crystal; symmetry; case; method; remark; result
monoclinic CuTa5(1 1 0); C2/m; 6.4 Å slab; HSE12s; -; calculated bandgap energy 0.00 eV
monoclinic Sn3InAg(1 0 0); C2/m; 9.2 Å slab; r2SCAN+SOC; doubtful: it includes the strain energy of another functional's geometry; surface energy per unit area 0.37 J m-2
triclinic Mo2CuYO8; P-1; -; r2SCAN meta-GGA; -; "mass density 5.155 g/cm3; avg. NN distance rNN 1.862 Å; a-axis length 4.977 Å; unit-cell edge length b 6.004 Å; lattice parameter c 6.038 Å; average distance between Mo and its 6 nearest neighbours 1.966 Å"
triclinic Sr2Ba2Ge2AsSe7; P1; dopants close together; SevenNet-l3i5 (machine-learned potential); -; pair interaction energy (negative = attractive) -0.581 eV
LaRuGe3; I4mm; -; HSE06 hybrid DFT; -; DOS near EF (about ±0.4 eV) 0.308 states/eV per atom
tetragonal In2CuAgS4(1 0 0); I-42m; 8.5 Å slab; r2SCAN meta-GGA; -; surface energy per unit area 0.99 J m-2
cubic CuMgP(1 1 0); F-43m; 8.2 Å slab; TASK; -; ionization potential (IP) 3.29 eV
cubic Pd3LaS4; Pm-3n; neutral S-on-Pd antisite, 32 atoms per supercell; r2SCAN meta-GGA; -; "mean radial displacement of the defect's first coordination shell (positive outward) 0.032 Å; maximum host-atom displacement 0.051 Å"
monoclinic Zn3Mg2Se3Te2; Cm; neutral vacancy on the Zn sublattice (site 3 of 3), 30 atoms per supercell; SCAN+rVV10; doubtful: the moment doesn't fit the electron count, so bands are partly filled on this k-mesh; "net μ_spin per cell 1.236 μB; largest atomic spin magnetic moment 0.213 μB"
triclinic Hg2Cd2PbSe5; P1; neutral vacancy on the Se sublattice (next to 1 Cd, 1 Hg and 2 Pb), 30-atom cell, chemical potentials of the pure elements; AM05; doubtful: it includes the strain energy of another functional's geometry; ΔEf 1.06 eV
V3Ru2; P4/mmm; (110) surface, 8.4 Å film; r2SCAN+rVV10; -; work function 4.79 eV
rhombohedral Zn3Mg2S3Te2; R3m; neutral interstitial Zn, 30 atoms per supercell; GW (G0W0 from PBEsol); -; "calculated widest band gap in the vicinity of the Fermi level 1.412 eV; calculated occupied-unoccupied gap 1.412 eV"